According to HSE03, KScF4 in I-4m2 (on the lattice of KGaF4) has a theoretical smallest direct gap of 8.297 eV. According to GW (G₀W₀@PBE), trigonal beryllium zinc oxide BeZnO₂ in P3m1 has a theoretical smallest direct gap of 4.051 eV. At the HSE06@PBE level, In4Al2P3As3 in Pmm2 (-2% biaxial strain in the (001) plane) shows a theoretical smallest direct gap of 1.407 eV. According to GLLB-SC, Zr3GeO8 in I-42m has a theoretical smallest direct gap of 7.206 eV. According to PBE, tetragonal ordered Zr₀.₅Hf₀.₅O₂ in P4̄m2 has a theoretical smallest direct gap of 4.328 eV. According to GW (G₀W₀@PBEsol), zinc(II) selenide has a theoretical smallest direct gap of 2.319 eV. Experimentally, it has a band gap of 2.8 eV (cubic). At the HSE06@PBE level, monoclinic Al₄PAs₂Sb in Pm ((010) in-plane biaxial strain of -2.25%, no out-of-plane cell relaxation) shows a theoretical smallest direct gap of 1.466 eV. At the PBEsol level, Al5P4As in I-4 (-1% biaxial strain in the (001) plane) shows a theoretical smallest direct gap of 1.707 eV.